HSE06 predicts that interstitial Ni in Si (charge-neutral) has a distance between Ni and its 3 nearest Si neighbours of 2.29 Å and an interatomic distance r between Ni and its 4th–6th closest Si atoms of 2.34 Å.
optB88-vdW//rev-vdW-DF2 gives the reaction Ru(Me-amd)2(CO)2* → Ru(CH3NC(CH3)NCH2)(Me-amd)(CO)2* + H* on Ru(0001) precovered with 5.0 O per nm² (1.59 nm² cell, Me-amd: N,N'-dimethylacetamidinate) (remark: the same calculation in rev-vdW-DF2 missed its lab check on clean surfaces' barriers) a transition-state energy relative to the adsorbed reactant of 0.85 eV, a transition-state energy referenced to the vapour-phase reactant of -2.07 eV and a change in apparent activation energy relative to the clean surface, both measured from the gas phase of 0.68 eV.
transition-state theory on ωB97M-V//r2SCAN+rVV10 gives H2 adsorbed on a full inhibitor layer of (dimethylamino)trimethylsilane (bound by SiMe3(NMe2) + H* → SiC3H9* + C2H7N; 0.7 per nm²) on methylated amorphous SiO<sub>2</sub> with 2.8 Si-CH<sub>3</sub>/nm² and 1.4 OH/nm² (model of SiOCH) (surface cell area 1.45 nm², p = 10 Pa) (remark: r2SCAN+rVV10 missed its lab check on layers' densities and losses; one patch of a glass that a learned potential made; the slab may have a lower form) a base-10 logarithm of the equilibrium fractional coverage of the intact adsorbate at 250 °C, without reactions of -6.6.
LAK on r2SCAN geometries gives an O atom (bonded to 2 Ga and 1 Zn at 1.83 to 1.97 Å) in low-density a-InGaZnO<sub>4</sub> model with ρ = 5.53 g·cm⁻³ (quenched, defect-free, sample ID 4) (remark: such values missed their lab check; a learned potential made the glass) a ¹⁷O C_Q of -4.70 MHz.
PBEsol gives Y,Nb co-doped antipolar orthorhombic Pbca ZrO<sub>2</sub> with 12.5% Y and 12.5% Nb on the cation sites (unstressed, disorder represented by a single Zr<sub>24</sub>Y<sub>4</sub>Nb<sub>4</sub>O<sub>64</sub> quasirandom cell) (remark: not checked against measurements) a relative energy (polar Pca2_1 phase = 0) of -8.2 meV per formula unit.
ωB97M-V//ωB97X-D3(BJ) gives the gas-phase reaction e + CHBrI → CHBr + I⁺ + 2e (remark: not checked against measurements; a ground state's spin is unsure) a thermodynamic energy threshold E<sub>thr</sub> at 0 K of 12.62 eV.
r2SCAN+rVV10 predicts that the reaction O-[C3H7Cl2Si]* + HfCp(NMe2)3 → O-Hf(C5H5)(NMe2)2* + [C3H7Cl2Si]NMe2* (HfCp(NMe2)3 = (cyclopentadienyl)tris(dimethylamido)hafnium) at a full inhibitor layer of trichloro(propyl)silane (bound by Si(nPr)Cl3 + H* → SiC3H7Cl2* + HCl; 2.5 per nm²), less one molecule per cell, on amorphous HfO<sub>2</sub> with 6.7 OH per 100 Å² of surface (surface cell area 1.19 nm²) (remark: one patch of a glass that a learned potential made) has a partial charge of the reacting O atom at the transition state from Bader analysis of -1.32 e, a partial charge of the reacting Si atom at the transition state from Bader analysis of 3.00 e, a partial charge of the reacting Hf atom at the transition state from Bader analysis of 2.45 e and a partial charge of the reacting N atom at the transition state from Bader analysis of -1.46 e.
r2SCAN predicts that a free-standing 0.65 nm thick (0001) film of Os (P63/mmc) (3 atomic layers) has a relaxed interlayer distance between layers 1 and 2 from the top of 2.083 Å and a relaxed interlayer distance between layers 2 and 3 from the top of 2.083 Å.
rev-vdW-DF2 with HSE06 band edges predicts that Cr on Si's site in 4H-SiC (P63mc) (on the 2b site with 4 C neighbours at a mean 1.89 Å, with the pure elements as reservoirs) (remark: not checked against measurements) has a formation energy ΔE<sub>f</sub> with the Fermi level at the center of the bandgap of 2.57 eV and an energetically most favorable charge state, Fermi level halfway between VBM and CBM of 0.00 e.
r2SCAN+rVV10 predicts that trimethyl(pyrrolidino)silane adsorbed on hydroxylated α-Al2O3(0001), with 15.3 bridging OH per nm² (coverage 0.73 per nm², intact) has an adsorbate net charge from Bader analysis of 0.01 e and an E<sub>vac</sub>(after adsorption) − E<sub>vac</sub>(before adsorption) of -0.08 eV.
optB88-vdW//rev-vdW-DF2 predicts that dissociation of adsorbed CH<sub>3</sub>CH(CH<sub>3</sub>)N into CH<sub>3</sub>C(CH<sub>3</sub>)N* and H* on Al-terminated θ-CuAl<sub>2</sub>(001) (remark: not checked against measurements) has a Δ<sub>r</sub>E for separately adsorbed species of 0.78 eV.
LAK on r2SCAN geometries gives an In atom (bonded to 5 O; 3.74 Å from the defect) at an O vacancy holding one H (charge -1; as H on metal; the missing O was bonded to 2 In and 2 Zn; nearest metals Ga at 1.6 Å, In at 1.6 Å, Zn at 2.1 Å, Ga at 3.2 Å and Zn at 3.4 Å) in amorphous indium gallium zinc oxide with an atomic ratio of In:Ga:Zn = 3:1:1 (remark: such values missed their lab check, which had only other elements; a learned potential made the glass; it may ionize in a larger cell; metals trap two of the electrons, and in HSE06 such forms are almost never as stable as charge +1) a ¹¹⁵In nuclear quadrupole coupling constant (C_Q) of 312 MHz.
PBEsol predicts that zinc blende GaN (σ = 0) (remark: not checked against measurements) has an energy above the wurtzite phase of 11.6 meV per formula unit.
r2SCAN gives an O atom (bonded to 1 In and 2 Ga; to 2 In and 2 Ga without the defect; 3.28 Å from the defect) at an O vacancy holding one H (charge -1; as H on metal; the missing O was bonded to 2 In, 1 Ga and 1 Zn; nearest metals In at 2.1 Å, Zn at 2.1 Å, Ga at 2.1 Å, In at 2.2 Å and Zn at 3.3 Å) in amorphous In-Ga-Zn oxide (In:Ga:Zn = 2:1:3) (remark: not checked against measurements; a learned potential made the glass; metals trap two of the electrons, and in HSE06 such forms are almost never as stable as charge +1; includes a lasting rearrangement of the glass; without the cell's charged background, about 0.2 eV higher per unit of positive charge; with the core hole its sign may differ) an O 1s binding energy shift without final-state effects, relative to the O average in the defect-free film of -0.43 eV and an O 1s BE shift (initial state only, same atom, defective minus pristine) of -0.21 eV.
rev-vdW-DF2 on r2SCAN+rVV10 geometries gives one He atom in phosphosilicate glass with one P to eight Si (modelled as Si32P4O74) (at one cell's bottleneck, in a ring of 12 Si, 1 P and 13 O atoms, centred 2.22 Å from the nearest atom of the undisturbed glass, closest contact He to O 2.33 Å) (remark: not checked against measurements; the glass is a bond-switching model) a permeation activation energy E<sub>P</sub> (maximum along the most favorable pathway through the glass, measured from the free gas) of 0.25 eV and a percolation barrier for diffusion through the glass, measured from the deepest site of 0.30 eV.
ωB97X-D3(BJ) predicts that the transition state of the gas-phase reaction CH3CH2SH + Si(OH)3(Si(OH)3) → SiH(OH)3 + Si(OH)3(SCH2CH3) (singlet path; second reactant: a molecular model of an oxygen vacancy, which is an Si-Si bond; surface modeled: silica) has an abs(ν<sub>imag</sub>) of 328 cm-1 and a Σq_Hirshfeld (atoms of reactant 1) of 0.36 e.
harmonic transition-state theory on rev-vdW-DF2 gives the decomposition of adsorbed hexafluoroacetylacetonate to adsorbed CF<sub>3</sub>C(O)CC(CF<sub>3</sub>)O and adsorbed H on Cu(111) (hfac: hexafluoroacetylacetonate) (remark: this method missed its lab check on barriers) a log10 of the forward rate constant in s⁻¹ at 200 °C of 1.7, a log10 of the forward rate constant in s⁻¹ at 300 °C of 3.6, a log10 of the forward rate constant in s⁻¹ at 400 °C of 4.9 and a log10 of the reverse reaction rate per site in s⁻¹ at unit coverages and 300 °C of 6.7.
PBE0-D3(BJ)//ωB97X-D3(BJ) predicts that the gas-phase dissociation Ga(C5Me5)Me2 → Ga(C5Me5)Me + CH3 (remark: not checked against measurements) has a BDE(0 K) of 2.94 eV.